DFT results

PBE gives Rh2InGe3 in Fmm2 a cell volume per atom of 17.2 Å³ per atom. r2SCAN gives Ba3ZrTi2O9 in Amm2 (+1% biaxial strain in the (001) plane) (remark: doubtful) a directionally averaged hole effective mass (harmonic mean) of 1.468 m0. r2SCAN predicts that GeScBiTe4 in I-4m2, No. 119 (+2% [001] uniaxial strain) has an E_strain of 3.939 meV atom⁻¹ and a uniaxial tensile stress (negative in compression) of 1.887 GPa. PBE+D3 predicts that SnZnO2 in P4mm, No. 99 has a cell volume per atom of 15.5 Å³ per atom. PBE predicts that VCo2NiSi2 in Pmc21 (+2.4% biaxial strain in the (001) plane) has a lattice constant a of 3.674 Å, a b-axis lattice constant of 6.932 Å, a c of 5.656 Å, a calculated density of 6.540 g/cm³, a ⟨d_NN⟩ of 2.326 Å and a shortest Co–neighbor distance in the first coordination shell of 2.242 Å. r2SCAN predicts that GeSb2Se4 in R-3m, No. 166 has a theoretical band gap of 0.00 eV. PBE+U predicts that CsVMo2O8 in P-3m1, No. 164 (at 2 gigapascals) has a highest spin moment of any atom of 1.737 μ_B. PBE+rVV10L predicts that Hf2S3Te in P3m1 has a density of electronic states g(E) within roughly 0.2 eV on either side of the Fermi level of 0.415 states/eV per atom.